When a Ga atom (bonded to 4 O; 3.60 Å from the defect) at an O vacancy holding two H (charge +2; as one H on metal and a hydroxyl; the missing O was bonded to 1 In, 1 Ga and 1 Zn; nearest metals Ga at 1.8 Å, In at 2.4 Å, Zn at 2.5 Å, Zn at 3.0 Å and Ga at 3.6 Å) in InGaZnO₄ (amorphous) is calculated with HSE06 on r2SCAN geometries (remark: such values missed their lab check; a learned potential made the glass), the quadrupole coupling C_Q of ⁷¹Ga is -16.0 MHz.